Calculated properties

| compound | symmetry | case | functional | remark | surface energy γ [J/m^2] |
|---|---|---|---|---|---|
| chalcopyrite InAuTe₂(101) surface | - | - | r²SCAN+rVV10 | perhaps lowered by a distortion | 0.3 |
| C₆N₄(010) surface | P2₁/c | - | r²SCAN+D4 | - | 0.2 |
| HgBaS₂(120) surface | Pmc2₁ | - | r²SCAN+rVV10 | - | 0.6 |
| MnZn₃S₄(11-21) surface | P3m1 | - | DFT-r2SCAN | may be polar | 0.7 |
| Tl₄SI₂(201) surface | Pbam | - | r²SCAN+rVV10 | - | 0.2 |
| half-Heusler PtScSb(100) surface | - | - | DFT-r2SCAN | - | 1.4 |
| Ca2Al3Si | R-3m | (11-23) surface | DFT-r2SCAN | - | 1.0 |
| Si₂BP(10-17) surface | R3m | - | DFT-r2SCAN | - | 1.2 |
| ordered ZnSnAs₁.₅P₀.₅(10-1) surface | C2 | - | r²SCAN+rVV10 | - | 0.9 |
| TlYB₂O₆(10-17) surface | R-3 | - | DFT-r2SCAN | perhaps lowered by a distortion | 0.8 |
| GaCo₃Nb₂(10-12) surface | P6₃/mmc | - | DFT-r2SCAN | - | 2.5 |
| K2NaH2IO6·4H2O | P-1 | (01-1) surface | DFT-r2SCAN | - | 0.3 |
| K2HgGeSe4 | I-42m | (100) surface | DFT-r2SCAN | - | 0.2 |
| ordered Cd₀.₇₅Zn₀.₂₅Te(102) surface | I-42m | - | r²SCAN+rVV10 | - | 0.4 |
| μ-Fe₇Mo₆(01-12) surface | - | - | DFT-r2SCAN | - | 2.7 |
| SrMn2F6 | Pnma | (100) surface | r²SCAN+U | - | 0.7 |